DFT results

DFT (r2SCAN) run on Ba4TbO(BO3)3 (Cm) finished: clamped-ion dielectric permittivity ε(∞) = 3.11, lowest Γ-point optical vibrational wavenumber = 30 cm^-1, maximum zone-center phonon frequency with LO-TO splitting = 1317 cm^-1
DFT (r2SCAN) run on PbSn(BO3)2 (R-3, no. 148) finished: clamped-ion dielectric permittivity ε(∞) = 3.70, lowest Γ-point optical vibrational wavenumber = 83 cm^-1, maximum zone-center phonon frequency with LO-TO splitting = 1367 cm^-1
DFT (r2SCAN) run on alumotantite (AlTaO4) finished: clamped-ion dielectric permittivity ε(∞) = 4.50, lowest Γ-point optical vibrational wavenumber = 89 cm^-1, maximum zone-center phonon frequency with LO-TO splitting = 869 cm^-1
hybrid DFT (HSE06) run on M-YTaO4 (C2/c) finished: clamped-ion dielectric permittivity ε(∞) = 4.07, lowest Γ-point optical vibrational wavenumber = 117 cm^-1, maximum zone-center phonon frequency with LO-TO splitting = 846 cm^-1
hybrid DFT (HSE06) run on CaHo2O4 (Fd-3m) finished: clamped-ion dielectric permittivity ε(∞) = 3.30, lowest Γ-point optical vibrational wavenumber = 73 cm^-1, maximum zone-center phonon frequency with LO-TO splitting = 580 cm^-1
hybrid DFT (HSE06) run on Zr3GeO8 (I-42m, no. 121) finished: clamped-ion dielectric permittivity ε(∞) = 4.49, lowest Γ-point optical vibrational wavenumber = 129 cm^-1, maximum zone-center phonon frequency with LO-TO splitting = 812 cm^-1
hybrid DFT (HSE06) run on Zn2GeO4 (P4122, no. 91) finished: clamped-ion dielectric permittivity ε(∞) = 3.69, lowest Γ-point optical vibrational wavenumber = 112 cm^-1, maximum zone-center phonon frequency with LO-TO splitting = 733 cm^-1
hybrid DFT (HSE06) run on Y2O2(O2) (C2/m, no. 12) finished: clamped-ion dielectric permittivity ε(∞) = 3.63, lowest Γ-point optical vibrational wavenumber = 141 cm^-1, maximum zone-center phonon frequency with LO-TO splitting = 989 cm^-1
hybrid DFT (HSE06) run on scheelite-type BaWO4 finished: clamped-ion dielectric permittivity ε(∞) = 3.13, lowest Γ-point optical vibrational wavenumber = 65 cm^-1, maximum zone-center phonon frequency with LO-TO splitting = 960 cm^-1
HSE06+D3 run on ZrSnO3 (R-3, no. 148) finished: clamped-ion dielectric permittivity ε(∞) = 4.48, lowest Γ-point optical vibrational wavenumber = 92 cm^-1, maximum zone-center phonon frequency with LO-TO splitting = 695 cm^-1
PBE0 run on Ca3PbTi8F40 (Cm) finished: clamped-ion dielectric permittivity ε(∞) = 2.13, lowest Γ-point optical vibrational wavenumber = 23 cm^-1, maximum zone-center phonon frequency with LO-TO splitting = 797 cm^-1
DFT (r2SCAN) run on HfSnO4 (P2/c) finished: clamped-ion dielectric permittivity ε(∞) = 4.23, lowest Γ-point optical vibrational wavenumber = 117 cm^-1, maximum zone-center phonon frequency with LO-TO splitting = 761 cm^-1